First-principles data

When MgTaCo4Ga2 (#123) (+2.25% uniaxial strain along [110]) is calculated with r²SCAN, the average DOS within approximately ±0.2 eV of the Fermi level is 0.480 states/eV per atom, the spin polarization ratio near the Fermi energy is 44.83 %, the max. atomic spin moment m_s is 0.556 Bohr magnetons, the ΔE vs. the undeformed cell is 2.918 meV atom⁻¹ and the uniaxial normal stress (compression negative) is 3.184 GPa. We ran r²SCAN on Heusler FeCo2Ga (+0.8% biaxial strain in the (001) plane) and found that its average DOS within approximately ±0.2 eV of the Fermi level is 0.406 states/eV per atom, its average band velocity magnitude at E_F is 4.830 10⁵ m/s, its spin polarization ratio near the Fermi energy is -9.31 %, its max. atomic spin moment m_s is 2.921 Bohr magnetons, its ΔE vs. the undeformed cell is 1.193 meV atom⁻¹ and its average in-plane stress (tensile positive) is 2.076 GPa. We ran BEEF-vdW on Y2IrPd3 (R-3m) (at 12 GPa) and found that its average DOS within approximately ±0.2 eV of the Fermi level is 0.709 states/eV per atom. When MnFe4Pd2Ni (#123) (+2.4% uniaxial strain along [100], other dimensions held) is calculated with r²SCAN, the average DOS within approximately ±0.2 eV of the Fermi level is 0.665 states/eV per atom, the spin polarization ratio near the Fermi energy is -60.24 %, the max. atomic spin moment m_s is 3.608 Bohr magnetons, the ΔE vs. the undeformed cell is 6.231 meV atom⁻¹ and the uniaxial normal stress (compression negative) is 6.022 GPa. We ran optB86b-vdW on Sc2Ge3 (#71) and found that its average DOS within approximately ±0.2 eV of the Fermi level is 0.454 states/eV per atom. When Cu4TeSe5 (#87) is calculated with r²SCAN, the average DOS within approximately ±0.2 eV of the Fermi level is 0.515 states/eV per atom. When IrCoSi (P4/nmm) is calculated with r²SCAN, the average DOS within approximately ±0.2 eV of the Fermi level is 0.993 states/eV per atom, the Voigt–Reuss–Hill shear modulus is 99.62 GPa, the Hill-averaged Young's modulus is 266.6 GPa, the C11 is 380.1 GPa, the C12 is 212.8 GPa and the C13 is 196.0 GPa. We ran LDA on Ti5ZnSn2 (#139) and found that its average DOS within approximately ±0.2 eV of the Fermi level is 1.076 states/eV per atom. When MnB (Cmcm) (+1.6% biaxial strain in the (010) plane, other dimensions held) is calculated with PBEsol, the average DOS within approximately ±0.2 eV of the Fermi level is 0.562 states/eV per atom, the average band velocity magnitude at E_F is 2.721 10⁵ m/s, the spin polarization ratio near the Fermi energy is 10.99 %, the max. atomic spin moment m_s is 1.680 Bohr magnetons, the ΔE vs. the undeformed cell is 7.903 meV atom⁻¹ and the average in-plane stress (tensile positive) is 9.678 GPa. When TiZrCN (#160) (-1.6% uniaxial strain along [1-100]) is calculated with v2-sregTM, the average DOS within approximately ±0.2 eV of the Fermi level is 0.303 states/eV per atom and the average band velocity magnitude at E_F is 6.586 10⁵ m/s. We ran HISS on RuCu3Al3 (#160) and found that its average DOS within approximately ±0.2 eV of the Fermi level is 0.331 states/eV per atom. We ran r²SCAN on VNbWRu3 (#99) and found that its average DOS within approximately ±0.2 eV of the Fermi level is 0.862 states/eV per atom. We ran vdW-DF-C09 on MgSn4Se5 (R-3m) and found that its average DOS within approximately ±0.2 eV of the Fermi level is 0.024 states/eV per atom. We ran PBEsol on an ultrathin sheet of Au3Ga3Se4Te2 (on the lattice of In3Ga3Se4Te2) and found that its average DOS within approximately ±0.2 eV of the Fermi level is 0.284 states/eV per atom. When GaCoF6 (#148) (+1.5% uniaxial strain along [0001]) is calculated with PBEsol, the average DOS within approximately ±0.2 eV of the Fermi level is 0.766 states/eV per atom, the spin polarization ratio near the Fermi energy is -100 %, the max. atomic spin moment m_s is 3.111 Bohr magnetons, the ΔE vs. the undeformed cell is 0.761 meV atom⁻¹ and the uniaxial normal stress (compression negative) is 1.349 GPa. Experimentally, La2NiO4 (phase not stated) has an ordered moment of 1.68 μB (for Ni, neutron diffraction). We ran PBEsol on HTT La2NiO4 and found that its average DOS within approximately ±0.2 eV of the Fermi level is 0.267 states/eV per atom, its spin polarization ratio near the Fermi energy is -59.33 % and its max. atomic spin moment m_s is 0.386 Bohr magnetons. We ran r²SCAN on Cr4Cd2CAs (P-3m1) (remark: not the ground state; doubtful) and found that its average DOS within approximately ±0.2 eV of the Fermi level is 0.890 states/eV per atom, its Voigt–Reuss–Hill shear modulus is 86.04 GPa, its Hill-averaged Young's modulus is 218.3 GPa, its C11 is 277.1 GPa, its C12 is 88.68 GPa and its C13 is 99.51 GPa. We ran r²SCAN on Cr5Ir (P4/mmm) (at 8 GPa) (remark: doubtful) and found that its average DOS within approximately ±0.2 eV of the Fermi level is 0.542 states/eV per atom, its spin polarization ratio near the Fermi energy is 55.58 % and its max. atomic spin moment m_s is 1.878 Bohr magnetons. When Sn3Si2 (R-3m) (at 1 GPa) is calculated with optPBE-vdW, the average DOS within approximately ±0.2 eV of the Fermi level is 0.057 states/eV per atom. When HfPd4Al3 (R-3m) (-3% biaxial strain in the (0001) plane) is calculated with r²SCAN, the average DOS within approximately ±0.2 eV of the Fermi level is 0.504 states/eV per atom, the ΔE vs. the undeformed cell is 17.37 meV atom⁻¹ and the average in-plane stress (tensile positive) is -4.748 GPa. When V3B4 (#71) (+3% uniaxial strain along [001]) is calculated with r2SCAN+rVV10, the average DOS within approximately ±0.2 eV of the Fermi level is 0.397 states/eV per atom. When Ti3VCrN5 (#160) (+2% biaxial strain in the (0001) plane) is calculated with MGGAC, the average DOS within approximately ±0.2 eV of the Fermi level is 0.447 states/eV per atom, the spin polarization ratio near the Fermi energy is 9.55 % and the max. atomic spin moment m_s is 2.480 Bohr magnetons. We ran r²SCAN on YCo2In (#51) and found that its average DOS within approximately ±0.2 eV of the Fermi level is 0.679 states/eV per atom, its spin polarization ratio near the Fermi energy is -30.08 % and its max. atomic spin moment m_s is 1.849 Bohr magnetons. We ran SG4 on La2PtNi3 (R-3m) (on the lattice of Ca2PtNi3) and found that its average DOS within approximately ±0.2 eV of the Fermi level is 0.566 states/eV per atom.